Computed values

formula & space group & system & method & remark & result \\
\hline
In$_{4}$Al$_{3}$P$_{4}$As$_{3}$ & R3m & - & PBEsol & - & hole mass (harmonic mean over directions) 0.213 m_e \\
Sr2Ca2Sb2S & I4/mmm & +2.25% shear strain between [001] and [110] & PBEsol & - & hole mass (harmonic mean over directions) 0.322 m_e; energy relative to the unstrained cell 0.949 meV/atom; shear stress 0.421 GPa \\
SrAlGeH & P3m1 & (10$\bar{1}$0) plane strained biaxially by +2%, remaining dimensions unchanged & MS2 & - & hole mass (harmonic mean over directions) 0.246 m_e; energy relative to the unstrained cell 5.369 meV/atom; mean in-plane stress, positive in tension 2.311 GPa \\
C$_{28}$H$_{32}$CdO$_{9}$ & C2 & external pressure of 3 GPa & rVV10 & doubtful & hole mass (harmonic mean over directions) 5.549 m_e \\
C$_{12}$H$_{10}$Cl$_{2}$HgN$_{2}$O$_{4}$ & P$\bar{1}$ & - & HSE06+D3(BJ) & doubtful & hole mass (harmonic mean over directions) 1.910 m_e \\
Cd$_{5}$ZnSSe$_{5}$ & P3m1 & -1% biaxial strain parallel to (0001) & GLLB-SC & - & hole mass (harmonic mean over directions) 0.304 m_e \\
LaBiO$_{3}$ & P$\bar{3}$m1 & in the YBiO$_{3}$ lattice & r2SCAN & - & hole mass (harmonic mean over directions) 2.511 m_e \\
ordered Cs$_{0.5}$Rb$_{1.5}$PdH$_{4}$ & P$\bar{4}$ & external pressure of 2 GPa & LDA & doubtful & hole mass (harmonic mean over directions) 8.575 m_e \\